1. Na2LaBiSb in P4/nmm: DFT (PBEsol) density 5.804 g/cm³, mean distance to the nearest neighbour 3.010 Å, lattice constant a 4.837 Å, lattice constant c 12.61 Å, mean distance from the La site to its 12 nearest neighbours 3.645 Å
2. ordered ZrS1.25Se0.75 in Pm, no. 6: PBE+D3(BJ) density 4.610 g/cm³, mean distance to the nearest neighbour 2.581 Å, lattice constant a 6.357 Å, lattice constant b 3.675 Å, lattice constant c 11.75 Å, β of the conventional cell 90.29 °
3. MnFePtPd in Pmmm: DFT (PBEsol) (remark: not the ground state) density 12.49 g/cm³, mean distance to the nearest neighbour 2.657 Å, lattice constant a 3.627 Å, lattice constant b 3.885 Å, lattice constant c 3.890 Å, mean distance from the Pd site to its 12 nearest neighbours 2.688 Å
4. TlGaSeTe in Cm: rev-vdW-DF2 density 7.052 g/cm³, mean distance to the nearest neighbour 2.614 Å, lattice constant a 11.97 Å, lattice constant b 4.108 Å, lattice constant c 4.909 Å, β of the conventional cell 110.3 °
5. Al2RuFeO6 in C2/m, no. 12: DFT (r2SCAN) density 4.197 g/cm³, mean distance to the nearest neighbour 1.876 Å, lattice constant a 6.180 Å, lattice constant b 5.049 Å, lattice constant c 7.795 Å, β of the conventional cell 93.36 °
6. zinc-blende HgSe in F-43m, +3% biaxial strain in the (001) plane: DFT (PBEsol) density 7.908 g/cm³, mean distance to the nearest neighbour 2.675 Å, shortest distance from Se to its first shell of neighbours 2.675 Å, longest distance from Se to its first shell of neighbours 2.675 Å, strain normal to the (001) plane -4.648 % [observed: unstrained HgSe (F-43m): density 8.25 g/cm³ (300 K)]
7. double perovskite Ba2ZnWO6, uniaxially strained by +2.4% along [110]: DFT (PBEsol) density 7.699 g/cm³, mean distance to the nearest neighbour 2.130 Å, shortest distance from O to its first shell of neighbours 1.928 Å, longest distance from O to its first shell of neighbours 2.158 Å, mean transverse strain -0.669 %
8. LaFeS3 in R3m: DFT (PBE) density 4.786 g/cm³, mean distance to the nearest neighbour 2.396 Å, lattice constant a 6.459 Å, lattice constant c 8.381 Å, mean distance from the S site to its 2 nearest neighbours 2.342 Å
9. Li4AuInSn2 in R-3m, no. 166: DFT (PBE) density 6.513 g/cm³, mean distance to the nearest neighbour 2.801 Å, lattice constant a 4.701 Å, lattice constant c 23.06 Å, mean distance from the Au site to its 8 nearest neighbours 2.834 Å
10. Ba2ZrFeO6 in Fm-3m, no. 225: DFT (PBE) density 6.483 g/cm³, shortest distance from Zr to its first shell of neighbours 2.110 Å, longest distance from Zr to its first shell of neighbours 2.110 Å
11. W6CdSnSe6 in P-6, no. 174: DFT (PBE) density 9.864 g/cm³, mean distance to the nearest neighbour 2.731 Å, lattice constant a 8.774 Å, lattice constant c 4.565 Å, mean distance from the Sn site to its 12 nearest neighbours 3.397 Å
12. TiO2 in Pca2_1, no. 29, at p = 7.5 GPa: DFT (PBEsol) density 4.934 g/cm³, mean distance to the nearest neighbour 1.902 Å, shortest distance from Ti to another atom 1.863 Å [observed: TiO2 (rutile, P42/mnm) at ambient pressure: density 4.2 g/cm³ (293 K)]
13. TlBi in P4/mmm, no. 123: DFT (PBEsol) density 11.52 g/cm³, mean distance to the nearest neighbour 3.402 Å, lattice constant a 3.402 Å, lattice constant c 5.146 Å, mean distance from the Tl site to its 12 nearest neighbours 3.483 Å
14. ordered Ga0.2Al0.8As in I-4, no. 82: DFT (PBE) density 3.887 g/cm³, mean distance to the nearest neighbour 2.482 Å, lattice constant a 9.070 Å, lattice constant c 5.736 Å, mean distance from the As site to its 4 nearest neighbours 2.484 Å
15. Nb2C in P-3m1: DFT (PBEsol) density 7.939 g/cm³, mean distance to the nearest neighbour 2.180 Å, lattice constant a 3.108 Å, lattice constant c 4.946 Å, mean distance from the Nb site to its 3 nearest neighbours 2.180 Å [observed: density 7.85 g/cm³ (Mo2C type, x-ray), a = 3.128, c = 4.974 Å (Mo2C type, pseudohexagonal)]
16. CsCl-type TlY: DFT (PBEsol) density 9.362 g/cm³, mean distance to the nearest neighbour 3.233 Å, lattice constant a 3.733 Å, mean distance from the Tl site to its 8 nearest neighbours 3.233 Å [observed: a = 3.751 Å (CsCl type, 298 K)]
17. FeF2 in P4_2/mnm, no. 136: DFT (PBEsol) density 4.389 g/cm³, mean distance to the nearest neighbour 2.023 Å, lattice constant a 5.034 Å, lattice constant c 2.802 Å, mean distance from the Fe site to its 6 nearest neighbours 2.061 Å [observed: density 4.28 g/cm³ (rutile), a = 4.697, c = 3.309 Å (rutile)]
18. CaMgW2S8 in I-4: DFT (PBEsol) density 4.271 g/cm³, mean distance to the nearest neighbour 2.294 Å, lattice constant a 5.954 Å, lattice constant c 15.11 Å, mean distance from the S site to its first shell of neighbours 2.201 Å
19. NbPtS4 in P2/m, no. 10: PBE+D3(BJ) density 6.127 g/cm³, mean distance to the nearest neighbour 2.422 Å, lattice constant a 5.427 Å, lattice constant b 3.493 Å, lattice constant c 5.951 Å, β of the conventional cell 90.85 °
20. GaInO3 in R-3c: DFT (r2SCAN) density 7.201 g/cm³, mean distance to the nearest neighbour 1.994 Å, lattice constant a 5.311 Å, lattice constant c 13.17 Å, mean distance from the Ga site to its 6 nearest neighbours 1.978 Å
21. galena (PbS), biaxially strained by +1% in the (001) plane: DFT (PBE) density 7.200 g/cm³, mean distance to the nearest neighbour 2.996 Å, shortest distance from S to its first shell of neighbours 2.996 Å, longest distance from S to its first shell of neighbours 3.034 Å, strain normal to the (001) plane -0.262 % [observed: unstrained PbS (galena, Fm-3m): density 7.6 g/cm³]
22. Rh in Fm-3m, no. 225: DFT (PBE) density 12.08 g/cm³, mean distance to the nearest neighbour 2.714 Å, lattice constant a 3.839 Å, mean distance from the Rh site to its 12 nearest neighbours 2.714 Å [observed: density 12.4 g/cm³ (fcc, 298 K), a = 3.8 Å (fcc, 298 K)]
23. In3BN4 in Cm, no. 8: DFT-LDA density 6.816 g/cm³, mean distance to the nearest neighbour 1.838 Å, lattice constant a 11.83 Å, lattice constant b 3.319 Å, lattice constant c 5.677 Å, β of the conventional cell 116.0 °
24. CoRuNi2 in C2/m, no. 12: DFT (PBE) density 9.848 g/cm³, mean distance to the nearest neighbour 2.525 Å, lattice constant a 8.475 Å, lattice constant b 2.542 Å, lattice constant c 4.411 Å, β of the conventional cell 100.1 °
25. Ag2InGaTe4 in Ama2: DFT-LDA density 6.151 g/cm³, mean distance to the nearest neighbour 2.660 Å, lattice constant a 8.889 Å, lattice constant b 8.837 Å, lattice constant c 12.52 Å
26. NiAs-type CrAs: DFT (PBEsol) density 6.880 g/cm³, mean distance to the nearest neighbour 2.485 Å, lattice constant a 3.580 Å, lattice constant c 5.520 Å, mean distance from the Cr site to its 8 nearest neighbours 2.554 Å [observed: CrAs (B31 (MnP type), Pnma): density 6.81 g/cm³]
27. Ga5PSb4 in P4/mmm: DFT (r2SCAN) density 6.618 g/cm³, mean distance to the nearest neighbour 2.941 Å, lattice constant a 3.628 Å, lattice constant c 16.52 Å, mean distance from the P site to its 10 nearest neighbours 2.898 Å
28. rock-salt TiN, biaxially strained by -1.5% in the (110) plane: DFT (PBE) density 5.471 g/cm³, mean distance to the nearest neighbour 2.093 Å, shortest distance from N to its first shell of neighbours 2.093 Å, longest distance from N to its first shell of neighbours 2.118 Å, strain normal to the (110) plane 0.909 % [observed: unstrained TiN (face-centred cubic, Fm-3m): density 5.4 g/cm³ (298 K)]
29. ordered SnSe1.25Te0.75 in Cm, no. 8: PBE+D3(BJ) density 6.031 g/cm³, mean distance to the nearest neighbour 2.755 Å, lattice constant a 24.41 Å, lattice constant b 4.270 Å, lattice constant c 6.882 Å, β of the conventional cell 105.9 °
30. B2 LiAu: DFT (PBEsol) density 11.83 g/cm³, lattice constant a 3.059 Å
31. K6SiTe in Pmmm: DFT (PBEsol) density 1.497 g/cm³, mean distance to the nearest neighbour 3.353 Å, lattice constant a 6.176 Å, lattice constant b 6.653 Å, lattice constant c 10.53 Å, mean distance from the K site to its first shell of neighbours 3.509 Å
32. ordered In0.6Al0.4P in R3m, no. 160: DFT (PBE) density 3.814 g/cm³, mean distance to the nearest neighbour 2.455 Å, lattice constant a 4.082 Å, lattice constant c 50.09 Å, mean distance from the P site to its first shell of neighbours 2.489 Å